{"formula": "orthorhombic calcium selenate", "sg": "Pmn2₁", "xc": "HSE06", "CBM effective mass [m_e]": 0.56}